First-principles data

Task: estimate the r²SCAN result for NbTaTi10 (C2/m) (+2.4% equibiaxial strain in (001)).
Answer: cell volume per atom 17.6 A^3/atom